DFT results

TM gives a neutral missing In atom in hexagonal Y₃InO (P6₃/mmc) (30-atom cell, chemical potentials of the pure elements) (remark: doubtful: it includes the strain energy of another functional's geometry) an E_f of 4.27 eV.
r²SCAN+rVV10 predicts that a neutral Fe-on-Pt antisite in tetragonal FeRh₂Pt (P4/mmm) (32-atom host supercell) has a density of states within about 0.4 eV of the Fermi energy of 0.761 states/eV per atom, a spin polarization around the Fermi energy of 4.02 %, a total spin moment per cell of 37.34 Bohr magnetons and a maximum spin magnetic moment on a single atom of 3.437 Bohr magnetons.
PBEsol gives the (010) surface of Au3In2Sn (P21/m) (3.8 Å film) a vacuum work function of 4.20 eV.
PBEsol predicts that Pb on the As site (next to 1 As, 2 Co and 1 Fe) in monoclinic FeCoAs₄ (P2/m) (1 out of 16) has an a-axis length of 5.248 angstrom, a unit-cell parameter b of 2.926 angstrom, a c lattice constant of 5.931 angstrom, a ⟨dNN⟩ (dopant site, 4-fold coordination) of 2.590 angstrom and a lattice volume change on a per-atom basis of 2.524 %.